Simulation summary

formula & space group & theory & energy at which direct absorption first reaches 1 per micrometre [eV] & calculated optical absorption onset relative to Eg [eV] & energy at which direct absorption first reaches 10 per micrometre [eV] & linear absorption coefficient (direct transitions, 589 nm) [per μm] & ideal solar cell efficiency η (thickness L = 0.5 μm, direct absorption) [%] \\
\hline
C17H14N2O3 & P-1 & r2SCAN+rVV10 shifted to the HSE06 gap & 3.96 & 1.02 & 4.01 & 0.00 & 1.8 \\
SrSnVO5 & C2/c & r2SCAN+U shifted to the HSE06 gap & 2.86 & 0.08 & 3.59 & 0.00 & 4.5 \\
NaCa2MoF8 & Cmmm & r2SCAN+U shifted to the HSE06 gap & 7.44 & 2.88 & 8.21 & 0.00 & 0.0 \\
Na4OsH6 & R-3c & r2SCAN shifted to the HSE06 gap with spin–orbit coupling & 3.46 & 0.41 & 4.13 & 0.00 & 1.6 \\
SrRe2O8 & P-3m1 & r2SCAN+rVV10 shifted to the HSE06 gap & 5.51 & 0.00 & 5.65 & 0.00 & 0.0 \\
C8H12Li2N2O13 & P21/m & r2SCAN+rVV10 shifted to the HSE06 gap & 4.33 & 0.26 & 4.67 & 0.00 & 0.0 \\
C13H21NO2S2 & P21 & r2SCAN+rVV10 shifted to the HSE06 gap & 5.09 & 0.05 & 5.09 & 0.00 & 0.0 \\
(H3O)K(HSO4)2 & P21/c & r2SCAN shifted to the HSE06 gap & 8.87 & 1.33 & 9.75 & 0.00 & 0.0 \\